DFT results

Compound & Symmetry & Case & Theory & Result & measured \\
\hline
MgPd5Te & P4/mmm & wavelength: 500, thickness: 10 & r2SCAN, from the optical spectrum & plasma energy of the free electrons 3.38 eV & - \\
Ir2Cu & P-3m1 & - & r2SCAN & density 18.38 g/cm³; energy above competing phases 63 meV/atom; cohesive energy 5.98 eV/atom; states at Fermi level 0.69 per eV per atom & - \\
TiNb5 & Cmmm & (151) surface & r2SCAN & surface energy 2.35 J/m2 & - \\
La2Ru2Si2C & C2/m & - & r2SCAN & bulk modulus 106 GPa & - \\
Li2BaMnV2O8 & P-3 & - & r2SCAN+U & free path beyond which half of the heat is carried at 300 K by the Boltzmann equation in r2SCAN+U 22.5 nm; share of the heat-carrying phonons' scattering that is by four-phonon collisions at 300 K by the Boltzmann equation in r2SCAN+U 9.0 % & - \\
calcite LuBO3 & R-3c & gap: HSE06, wavelength: 470, thickness: 500 & r2SCAN with independent particles and HSE06's gap, at long wavelengths & long-wave refractive index by independent particles 1.777; long-wave birefringence by independent particles 0.054 & - \\
Sr3AlP3 & Cmce & - & r2SCAN+rVV10 & volume 26.5 Å³/atom & - \\
Fe7Co2 & P-3m1 & (01-12) surface & r2SCAN & surface energy 2.71 J/m2 & - \\
Mg3Nb6O11 & P-3m1 & - & r2SCAN & theoretical Kane energy of the transition across the least direct gap 0.04 eV & - \\
Hg4Se3S & P3_221 & - & HSE06 & theoretical least direct gap 2.01 eV & - \\
CdIn2Se2S2 & P-42m & - & r2SCAN+rVV10 & largest acousto-optic figure of merit for longitudinal sound 41.44 10⁻¹⁵ s³/kg; largest Brillouin figure n⁷p²/ρv 901 10⁻⁹ m² s/kg; change of the mean refractive index with pressure 25.35 10⁻³ per GPa; largest stress-optic coefficient 48.42 per TPa & - \\
huntite-type neodymium aluminum borate & - & - & HSE06 & density 4.16 g/cm³; energy above competing phases 16 meV/atom & density = 4.15 g/cm³ (huntite, from lattice constants) \\